Computed values

*MoCl<sub>5</sub> → *MoCl<sub>4</sub> + *Cl on Mo(321) predosed with boron to 16.2 atoms nm⁻², cell cross-section 1.11 nm^2 by rev-vdW-DF2 (remark: this method missed its lab check on clean surfaces' barriers; it may split as it lands; the search may have missed a lower arrangement of the layer) → activation energy (E<sub>a</sub>) relative to the adsorbed reactant state 0.20 eV
the reaction Ru(CH3)Cp(CO)2* → Ru(cyclo[CCHCHCHCH])(CH3)(CO)2* + H* on Ru(0001) precovered with 7.5 NH per nm², 1.59 nm² cell by optB88-vdW//rev-vdW-DF2 (remark: the same calculation in rev-vdW-DF2 missed its lab check on clean surfaces' barriers; the layer has a lower arrangement that the search missed) → activation energy (E<sub>a</sub>) relative to the adsorbed reactant state 0.49 eV, transition-state energy relative to the gas-phase reactant -1.52 eV, transition-state energy relative to that on the clean surface, both referenced to the gas phase 0.81 eV
the reaction AlI3* → AlI2* + I* on Al-terminated θ-CuAl2(001) precovered with 15.7 Al per nm², 1.46 nm² cell by RPBE//rev-vdW-DF2 (remark: an adsorbed state may be short-lived) → activation energy (E<sub>a</sub>) relative to the adsorbed reactant state 0.07 eV
dissociation of adsorbed CH<sub>4</sub> into adsorbed CH<sub>3</sub> and H on the Al/Ru-terminated RuAl(110) surface by rev-vdW-DF2 (remark: this method missed its lab check) → activation energy (E<sub>a</sub>) relative to the adsorbed reactant state 0.60 eV, transition-state energy relative to the gas-phase reactant 0.40 eV
CH<sub>3</sub>CH<sub>2</sub>I* → C<sub>2</sub>H<sub>5</sub>* + I* on Rh(111) with 5.0 × 10¹⁴ I atoms/cm² present beforehand, cell cross-section 1.01 nm^2 by rev-vdW-DF2 (remark: this method missed its lab check on clean surfaces' barriers) → activation energy (E<sub>a</sub>) relative to the adsorbed reactant state 0.71 eV, reverse activation barrier from the separately adsorbed products 1.05 eV, transition-state energy relative to that on the clean surface, both referenced to the gas phase 1.09 eV
the reaction Ir(C2H4)2(acac)* → Ir(C2H4)2* + acac* on Ir(111) precovered with 11.2 Al per nm², 1.61 nm² cell, acac: acetylacetonate by r2SCAN+rVV10//rev-vdW-DF2 (remark: the same calculation in rev-vdW-DF2 missed its lab check on clean surfaces' barriers; the surface itself rearranges; an adsorbed state may be short-lived; the search may have missed a lower arrangement of the layer; DFT didn't follow the whole path) → activation energy (E<sub>a</sub>) relative to the adsorbed reactant state 0.24 eV